Computed values

compound & symmetry & case & functional & remark & result \\
\hline
C4H10N2Se4 & P2_1/c & - & TASK & - & electronic density of states near the Fermi level (within about 0.4 eV) 0.115 states/eV per atom \\
CuPd2Pt3 & P-3m1 & under an applied pressure of 6 GPa & PET-OMat-S (machine-learned potential) & - & volume 14.5 A^3/atom \\
dicobalt germanide & Pnma & uniaxial strain ∥ [010]: +0.8% & PET-OMat-S (machine-learned potential) & - & elastic strain energy 0.522 meV per atom; uniaxial stress σ (positive in tension) 1.793 GPa \\
In3Ga5N5As3 & Pm & - & DFT (PBEsol) & - & average distance from the In site to its first coordination shell 2.262 Å \\
Ni2Mn & P2_1/m & uniaxial strain ∥ [100]: -3% & DFT (PBEsol) & - & longest Ni–neighbour distance in the first coordination sphere 2.502 Å; average transverse strain 0.757 % \\
V2AlC MAX phase & P63/mmc & - & PBEsol+DMFT & - & largest long-lived d-shell local moment in the paramagnetic state 0.073 μB; maximum instantaneous local moment of a d shell 1.790 μB; effective mass enhancement 1.212 \\
RbPbBr3 & Pnma & - & DFT-LDA & - & calculated bandgap energy 2.61 eV \\
NiAuAgSb & P3m1 & - & HISS+SOC & - & volume 18.0 A^3/atom \\
double perovskite WCdBa2O6 & - & - & AM05 & - & volume 14.5 A^3/atom \\
RuMn4Hf5 & P4/mmm & - & HSE06 hybrid DFT & doubtful: it relaxed to a cell whose proportions differ from the given one's by over 8% & electronic density of states near the Fermi level (within about 0.2 eV) 0.351 states/eV per atom; DOS spin polarization near EF -9.76 %; maximum spin magnetic moment on a single atom 4.373 μB \\
NbHfSrNaO6 & F-43m & - & mBJ & - & electron effective mass m* 0.68 m₀ \\
Ga2Ag2Y & I4/mmm & - & DFT (PBEsol) & without LO-TO splitting & maximum zone-center phonon frequency (no LO-TO splitting) 195 cm^-1 \\
C18H12Cl4 & P-1 & - & rVV10 & doubtful: the cell isn't fully relaxed & lowest ω_opt(Γ) (< 0 if imaginary) 47.76 cm^-1 \\
Ti5YHfSc & Amm2 & - & DFT (PBEsol) & - & formation enthalpy 0.11 eV/atom \\
Ni3Co2 & C2/m & - & r2SCAN meta-GGA & doubtful: it includes the strain energy of another functional's geometry & formation enthalpy 0.00 eV/atom \\
Sn2CrHf6 & P-62m & biaxially strained by +3.6% in the (10-10) plane & MACE-MPA-0 (machine-learned potential) & - & volume 21.6 A^3/atom \\